According to r2SCAN+rVV10, an N atom (in a molecule with no bond to the surface; bonded to 2 C and Hf; one of 4 alike) of intact adsorbed Hf(NEtMe)4 on (101)-oriented α-cristobalite SiO2 with a single-silanol surface concentration of 4.9 × 10¹⁴ cm⁻² (adsorbate coverage of 0.61 per nm²) (remark: at best metastable, as a reacted form is lower) has a N-C bond distance of 1.45 Å, a N-Hf bond distance of 2.03 Å and a height z (z = 0 at the top heavy atom of the adsorbate-free surface) of 5.1 Å.
At the r2SCAN+rVV10 level, an N atom (in C2H6N; bonded to 2 C, and to Si of the surface) of reacted Sn(NMe2)4 (split into C6H18N3Sn (on Co and Si) and C2H6N (on Si)) on bare CoSi2(111) slab whose topmost trilayer is Si–Co–Si (adsorbate coverage of 0.91 per nm²) (remark: other products may be lower) shows a N-C bond distance of 1.45 Å, a N–Si bond length to the surface of 1.75 Å and a height z (z = 0 at the top heavy atom of the adsorbate-free surface) of 1.8 Å.
At the r2SCAN+rVV10 level, an N atom (bonded to 2 C and Si; one of 3 alike) of intact adsorbed SiH(NMe2)3 on p(2×2)-O/Ir(111) (0.25 ML, fcc hollow) (adsorbate coverage of 0.98 per nm²) (remark: at best metastable, as a reacted form is lower) shows a N-C bond distance of 1.45 Å, a N-Si bond distance of 1.69 Å and a height z (z = 0 at the top heavy atom of the adsorbate-free surface) of 2.7 Å.
According to r2SCAN+rVV10, an N atom (in C6H18HfN3; bonded to 2 C and Hf, and to Si of the surface) of the adsorbed product of the step N-H* + Hf(NMe2)4 → N-Hf(NMe2)3* + HNMe2 on NH2/NH-terminated a-Si3N4 (4.3 NH2 nm⁻², 4.3 NH nm⁻²) (adsorbate coverage of 0.86 per nm²) (remark: one small patch, and a learned potential made the glass; the surface is metastable, as it has a lower form; the product may have lower forms) has a N-C bond distance of 1.48 Å, a N-Hf bond distance of 2.22 Å, a N–Si bond length to the surface of 2.00 Å and a height z (z = 0 at the top heavy atom of the adsorbate-free surface) of 0.0 Å.
At the r2SCAN+rVV10 level, an N atom (bonded to 2 C and P; one of 3 alike) of gaseous tris(dimethylamino)phosphine (P(NMe2)3) (in the isolated-molecule limit) shows a N-C bond distance of 1.45 Å and a N-P bond distance of 1.70 Å.
According to r2SCAN+rVV10, an N atom (bonded to 2 C and Si, and to Cu of the surface; one of 2 alike) of intact adsorbed SiMe2(NMe2)2 on bare Cu(111) surface (adsorbate coverage of 1.14 per nm²) has a N-C bond distance of 1.48 Å, a N-Si bond distance of 1.78 Å, a N–Cu bond length to the surface of 2.32 Å and a height z (z = 0 at the top heavy atom of the adsorbate-free surface) of 2.5 Å.
At the r2SCAN+rVV10 level, an N atom (bonded to 2 C and Al, and to Al of the surface) of intact adsorbed Al(NMe2)3 on amorphous Al2O3 with 7.2 OH groups/nm² (adsorbate coverage of 0.90 per nm²) (remark: one small patch, and a learned potential made the glass; the surface is metastable, as it has a lower form; at best metastable, as a reacted form is lower; a bond of the surface opens) shows a N-C bond distance of 1.49 Å, a N-Al bond distance of 2.01 Å, a N–Al bond length to the surface of 2.01 Å and a height z (z = 0 at the top heavy atom of the adsorbate-free surface) of 0.2 Å.
At the r2SCAN+rVV10 level, an N atom (in C2H6N; bonded to 2 C, and to Si of the surface) of reacted Sn(NMe2)4 (split into C6H19N3Sn (with H from the slab, on Si) and C2H6N (on Si)) on (OH + H)/Si(100)-(2×1) (one pair per dimer, all OH on one side of the row) (adsorbate coverage of 0.85 per nm²) (remark: other products may be lower) shows a N-C bond distance of 1.46 Å, a N–Si bond length to the surface of 1.75 Å and a height z (z = 0 at the top heavy atom of the adsorbate-free surface) of 0.2 Å.
According to r2SCAN+rVV10, an N atom (in C4H12HfN2; bonded to 2 C and Hf; one of 2 alike) of the adsorbed product of the step O-H* + O-Hf(NMe2)3* → (O)2Hf(NMe2)2* + HNMe2 (earlier: Hf(NMe2)4 binds at O-H and loses NMe2 as HNMe2) on (0001)-oriented hexagonal La2O3 with a hydroxylated surface carrying 10.0 OH sites per nm² (adsorbate coverage of 0.83 per nm²) (remark: one of several forms of this termination; the surface is metastable, as it has a lower form; the product may have lower forms) has a N-C bond distance of 1.44 Å, a N-Hf bond distance of 2.10 Å and a height z (z = 0 at the top heavy atom of the adsorbate-free surface) of 2.8 Å.
At the HSE06 at r2SCAN's lattice level, an interstitial N atom (N_i) in 3C-CSi (3C polytype, charge +2, C2v symmetry) shows a length of the defect's N-C bond of 1.260 Å.
At the r2SCAN+rVV10 level, an N atom (in C6H18HfN3; bonded to 2 C and Hf) of the adsorbed product of the step O-H* + Hf(NMe2)4 → O-Hf(NMe2)3* + HNMe2 on hydroxyl-covered wurtzite-type ZnO(0001) bearing 5.6 bridge-bonded OH groups per square nanometer (adsorbate coverage of 0.92 per nm²) (remark: the slab has an unscreened polarization field; the product may have lower forms) shows a N-C bond distance of 1.45 Å, a N-Hf bond distance of 2.04 Å and a height z (z = 0 at the top heavy atom of the adsorbate-free surface) of 3.4 Å.
According to r2SCAN+rVV10, an N atom (in C2H6N; bonded to 2 C, and to 2 Mo of the surface) of the adsorbed product of the step SiMe3(NMe2) → SiMe3* + NMe2* on bare Mo(110) surface (adsorbate coverage of 0.89 per nm²) (remark: the product may have lower forms) has a N-C bond distance of 1.47 Å, a N–Mo bond length to the surface of 2.21 Å and a height z (z = 0 at the top heavy atom of the adsorbate-free surface) of 1.8 Å.
According to r2SCAN+rVV10, an N atom (bonded to 2 C and Ta, and to Ru of the surface; one of 2 alike) of intact adsorbed Ta(NMe2)5 on clean RuAl(110) surface (adsorbate coverage of 1.00 per nm²) (remark: at best metastable, as a reacted form is lower) has a N-C bond distance of 1.47 Å, a N-Ta bond distance of 2.24 Å, a N–Ru bond length to the surface of 2.19 Å and a height z (z = 0 at the top heavy atom of the adsorbate-free surface) of 2.4 Å.
According to r2SCAN+rVV10, an N atom (bonded to 2 C and Bi; one of 3 alike) of gaseous tris(dimethylamido)bismuth (Bi(NMe2)3) (in the isolated-molecule limit) has a N-C bond distance of 1.45 Å and a N-Bi bond distance of 2.15 Å.